Calculated properties

r2SCAN+U run on α-Sr2VO4 [I4/mmm] finished: magnetization M = 0.00 μB per atom
r²SCAN run on LaNiO2(O2) [P21/c] finished: magnetization M = 0.00 μB per atom
HSE06 run on Ag2CdSiSeS3 [Cm] finished: magnetization M = 0.00 μB per atom
r²SCAN run on Nd5Ru2O12 [C2/m] (remark: 4f moments left out) finished: magnetization M = 0.00 μB per atom